Calculated properties

AM05 run on Cu3Sn, (0001) slab, ca. 8 Å thick, outermost tin exchanged for indium finished: density of states within about 0.2 eV of the Fermi energy = 0.428 states/eV per atom
TM run on Mg3Si2, (100) film, about 8 Å thick, with Zn for the outermost Mg finished: density of states within about 0.2 eV of the Fermi energy = 0.313 states/eV per atom
DFT-LDA run on AgAlLa4(110) surface [P4/mmm], 10.9 Å thick film finished: density of states within about 0.2 eV of the Fermi energy = 1.271 states/eV per atom
hybrid DFT (HSE06) run on Cu2NiSr [R3m] finished: density of states within about 0.2 eV of the Fermi energy = 0.340 states/eV per atom, mean Fermi speed = 7.143 10⁵ m/s
hybrid DFT (HSE06) run on FeCo4Ni8 [C2/m], (100) surface, 7.8 Å film finished: density of states within about 0.2 eV of the Fermi energy = 0.178 states/eV per atom, degree of spin polarisation around EF = 25.16 %, largest single-site spin moment (m_max) = 3.340 μ_B
DFT (PBEsol) run on Al12Si(001) surface [Im-3], 3.8 Å thick film (remark: doubtful) finished: density of states within about 0.2 eV of the Fermi energy = 0.743 states/eV per atom
DFT-LDA run on BaCuGa3 [I4mm] finished: density of states within about 0.2 eV of the Fermi energy = 0.420 states/eV per atom
DFT (PBEsol) run on Hg2La(11-20) surface [P6/mmm], 5.0 Å thick film finished: density of states within about 0.2 eV of the Fermi energy = 1.341 states/eV per atom
r²SCAN+SOC run on Sr2Pd2Ga [C2/c] finished: density of states within about 0.2 eV of the Fermi energy = 0.298 states/eV per atom
DFT (r2SCAN) run on Ba2Al [P-62m], (10-10) surface, 15.2 Å film finished: density of states within about 0.2 eV of the Fermi energy = 1.177 states/eV per atom
HSEsol run on Ag4Au4Pd(001) surface [I4/mmm], 8.0 Å thick film (remark: doubtful: the k-mesh, or the interpolation on it, may be too coarse) finished: density of states within about 0.2 eV of the Fermi energy = 0.243 states/eV per atom
DFT (r2SCAN) run on PtRh2(100) surface [I4/mmm], 4.1 Å thick film finished: density of states within about 0.2 eV of the Fermi energy = 1.875 states/eV per atom
DFT (PBEsol) run on Ti3ZnAl2 [P4/mmm] finished: density of states within about 0.2 eV of the Fermi energy = 0.915 states/eV per atom, GH = 61.90 GPa, modulus of elasticity (Hill average) = 158.6 GPa, C11 = 173.5 GPa, C12 = 90.11 GPa, C13 = 98.88 GPa
r²SCAN+D3(BJ) run on V3S2 [I4/mmm] finished: density of states within about 0.2 eV of the Fermi energy = 0.662 states/eV per atom
DFT (r2SCAN) run on CN2Ti2V(001) surface [I4/mmm], 12.7 Å thick film finished: density of states within about 0.2 eV of the Fermi energy = 0.435 states/eV per atom
HISS run on Ag8Au3(100) surface [C2/m], 13.1 Å thick film finished: density of states within about 0.2 eV of the Fermi energy = 0.241 states/eV per atom
WC run on GaNiV4(010) surface [Cmmm], 12.4 Å thick film finished: density of states within about 0.2 eV of the Fermi energy = 1.172 states/eV per atom
DFT (PBEsol) run on TiTaC [P3m1], (11-20) surface, 4.6 Å film finished: density of states within about 0.2 eV of the Fermi energy = 0.787 states/eV per atom
vdW-DF3-opt1 run on CaGaNi2 [P63/mmc] finished: density of states within about 0.2 eV of the Fermi energy = 0.616 states/eV per atom
sX-LDA run on SbSc2Te [P4/mmm] finished: density of states within about 0.2 eV of the Fermi energy = 0.372 states/eV per atom, mean Fermi speed = 7.019 10⁵ m/s
DFT-LDA run on Ti4FeZn [P4/mmm], (110) surface, 8.3 Å film finished: density of states within about 0.2 eV of the Fermi energy = 1.131 states/eV per atom, degree of spin polarisation around EF = 11.00 %, largest single-site spin moment (m_max) = 0.352 μ_B
rVV10 run on MoNb2Se6 [C2/m] (remark: doubtful: the k-mesh, or the interpolation on it, may be too coarse) finished: density of states within about 0.2 eV of the Fermi energy = 0.344 states/eV per atom
r²SCAN+D3(BJ) run on TiSe2 [P63/mmc], sheet, 2 layers finished: density of states within about 0.2 eV of the Fermi energy = 0.370 states/eV per atom
r²SCAN+rVV10+SOC run on NNb3Si(110) surface [Cmcm], 6.3 Å thick film finished: density of states within about 0.2 eV of the Fermi energy = 0.590 states/eV per atom
r²SCAN+SOC run on Rh3Ta2(010) surface [Fdd2], 9.8 Å thick film finished: density of states within about 0.2 eV of the Fermi energy = 0.888 states/eV per atom
DFT (PBEsol) run on FeSc5(110) surface [C2/m], 12.2 Å thick film finished: density of states within about 0.2 eV of the Fermi energy = 1.462 states/eV per atom
hybrid DFT (HSE06) run on Ge2Sc(001) surface [Cmcm], 9.4 Å thick film finished: density of states within about 0.2 eV of the Fermi energy = 0.295 states/eV per atom
r²SCAN+rVV10 run on TaN [P-62m] finished: density of states within about 0.2 eV of the Fermi energy = 0.086 states/eV per atom
HSE12s run on C5HfTa3W(110) surface [I4mm], 8.9 Å thick film finished: density of states within about 0.2 eV of the Fermi energy = 0.258 states/eV per atom
DFT (PBEsol) run on HoTl3(111) surface [Pm-3m], 10.8 Å thick film finished: density of states within about 0.2 eV of the Fermi energy = 2.140 states/eV per atom, largest single-site spin moment (m_max) = 3.461 μ_B
rev-vdW-DF2 run on CoGeLaN(100) surface [P4/nmm], 9.6 Å thick film finished: density of states within about 0.2 eV of the Fermi energy = 0.551 states/eV per atom
OFR2 run on DySe [Fm-3m] finished: density of states within about 0.2 eV of the Fermi energy = 3.059 states/eV per atom, mean Fermi speed = 0.651 10⁵ m/s, degree of spin polarisation around EF = -91.77 %, largest single-site spin moment (m_max) = 4.277 μ_B